compound; case; theory; remark; result
reaction Ni(dmap)2* → Ni(dmap)* + dmap* on Ni/Si-terminated NiSi(111) precovered with 3.9 I per nm²; 1.54 nm² cell, dmap: 1-dimethylamino-2-propoxide; harmonic transition-state theory on optB88-vdW//rev-vdW-DF2; "the same calculation in rev-vdW-DF2 missed its lab check on clean surfaces' barriers; any barrier to entering the layer is left out; may be too fast, as any rise to the separated fragments isn't counted"; log10(reaction probability per collision from the gas) at 300 °C, site blocking by the layer ignored 0.0
the reaction Ru(C6H6)(tmm)* → Ru(C6H6)* + tmm* on Ru(0001) precovered with 10.1 H per nm²; 1.59 nm² cell, tmm: trimethylenemethane; harmonic transition-state theory on optB88-vdW//rev-vdW-DF2; "the same calculation in rev-vdW-DF2 missed its lab check on clean surfaces' barriers; the barrier may be too high, as the path starts above the reactants' lowest state; the search may have missed a lower arrangement of the layer; the path may rise further; any barrier to entering the layer is left out; only an estimate, as no saddle converged; may be too fast, as any rise to the separated fragments isn't counted"; log10(reaction probability per collision from the gas) at 300 °C, site blocking by the layer ignored 0.0
Cp2MoH2(ads) → CpMoH2(ads) + Cp(ads) on Mo(110) with 11.4 O/nm² preadsorbed; periodic surface cell of 1.75 square nanometres; harmonic transition-state theory on RPBE//rev-vdW-DF2; "the layer has a lower arrangement that the search missed; the barrier may be far too high, as the path may not begin at the reactant's lowest pose; the saddle has no imaginary mode on a rigid slab; the layer rearranges into a higher form than its reference, and a lower one may exist; may be too fast, as any rise to the separated fragments isn't counted"; log10(reaction probability per collision from the gas) at 300 °C, site blocking by the layer ignored -16.2
reaction Rh(C2H4)2(acac)* → Rh(C2H4)2* + acac* on Rh(211) precovered with 7.9 NH per nm²; 1.78 nm² cell, acac: acetylacetonate; harmonic transition-state theory on RPBE//rev-vdW-DF2; may be too fast, as any rise to the separated fragments isn't counted; log10(reaction probability per collision from the gas) at 300 °C, site blocking by the layer ignored -27.6
SiH3CH3* → SiH2CH3* + H* on NiSi2(111), Si-terminated, 5.2 CH2CHCH2 nm⁻² precoverage; periodic surface cell of 1.15 square nanometres; harmonic transition-state theory on rev-vdW-DF2; "this method missed its lab check on clean surfaces' barriers; the layer has a lower arrangement that the search missed; the surface itself rearranges; the search may have missed a lower arrangement of the layer"; log10(reaction probability per collision from the gas) at 300 °C, site blocking by the layer ignored -13.4
reaction Ir(acac)3* → Ir(CH3C(O)CC(CH3)O)(acac)2* + H* on Ir(111) precovered with 3.7 CO per nm²; 1.61 nm² cell, acac: acetylacetonate; harmonic transition-state theory on rev-vdW-DF2; "this method missed its lab check on clean surfaces' barriers; any barrier to entering the layer is left out; may be too fast, as any rise to the separated fragments isn't counted"; log10(reaction probability per collision from the gas) at 300 °C, site blocking by the layer ignored 0.0
MoO2Br2* → MoO2Br* + Br* on the Si-terminated tetragonal MoSi2(112) surface with 4.0 N(CH3)2/nm² preadsorbed; periodic surface cell of 1.24 square nanometres; harmonic transition-state theory on r2SCAN+rVV10//rev-vdW-DF2; "the same calculation in rev-vdW-DF2 missed its lab check on clean surfaces' barriers; the saddle has no imaginary mode on a rigid slab; the surface itself rearranges; any barrier to entering the layer is left out; may be too fast, as any rise to the separated fragments isn't counted"; log10(reaction probability per collision from the gas) at 300 °C, site blocking by the layer ignored 0.0
fragmentation of surface-bound Al(C2H5)3 into Al(C2H5)2 and C2H5 adsorbates on Al-terminated RuAl(100) after preadsorption of 11.2 × 10¹⁴ F atoms/cm²; periodic surface cell of 1.07 square nanometres; harmonic transition-state theory on r2SCAN+rVV10//rev-vdW-DF2; "the same calculation in rev-vdW-DF2 missed its lab check on clean surfaces' barriers; the layer rearranges into a higher form than its reference, and a lower one may exist; any barrier to entering the layer is left out; may be too fast, as any rise to the separated fragments isn't counted"; log10(reaction probability per collision from the gas) at 300 °C, site blocking by the layer ignored 0.0
surface reaction SiHCl3(ads) → SiCl3(ads) + H(ads) on Co/Si-terminated CoSi(100) initially covered with 8.5 Cl adatoms per nm²; periodic surface cell of 1.17 square nanometres; harmonic transition-state theory on rev-vdW-DF2; "this method missed its lab check on clean surfaces' barriers; the layer rearranges into a higher form than its reference, and a lower one may exist; any barrier to entering the layer is left out; may be too fast, as any rise to the separated fragments isn't counted"; log10(reaction probability per collision from the gas) at 300 °C, site blocking by the layer ignored -17.7
the reaction SiH3N(CH3)2* → N(CH3)2* + SiH3* on Si-terminated C54-TiSi2(111) precovered with 10.3 Cl per nm²; 1.36 nm² cell; harmonic transition-state theory on RPBE//rev-vdW-DF2; "the layer has a lower arrangement that the search missed; the barrier may be too high, as the path starts above the reactants' lowest state; the surface itself rearranges; counts from the reactant's rearranged layer; the top may be too high, as its layer is in a higher form than the reactant's; may include a further rebuilding of the surface; DFT didn't follow the whole path; may be too fast, as any rise to the separated fragments isn't counted"; log10(reaction probability per collision from the gas) at 300 °C, site blocking by the layer ignored -41.7
SiHCl3* → SiCl3* + H* on a RuSi(110) slab (CsCl type, Ru/Si-terminated) with a preadsorbed O coverage of 12.3 nm⁻²; periodic surface cell of 0.97 square nanometres; harmonic transition-state theory on RPBE//rev-vdW-DF2; "the layer has a lower arrangement that the search missed; the barrier may be too high, as the path starts above the reactants' lowest state; the surface itself rearranges; counts from the reactant's rearranged layer; the top may be too high, as its layer is in a higher form than the reactant's; the search may have missed a lower arrangement of the layer; may include a further rebuilding of the surface; may be too fast, as any rise to the separated fragments isn't counted"; log10(reaction probability per collision from the gas) at 300 °C, site blocking by the layer ignored -25.2
SiH3Cl* → SiH3* + Cl* on Si-terminated IrSi(011) (b < a < c) with 19.1 Ir nm⁻² preadsorbed; periodic surface cell of 1.57 square nanometres; harmonic transition-state theory on RPBE//rev-vdW-DF2; "the path may rise further; only an estimate, as no saddle converged; may be too fast, as any rise to the separated fragments isn't counted; a reactant or product has no intact minimum; further bonds break past the saddle"; log10 of the reactive sticking coefficient at 300 °C -7.1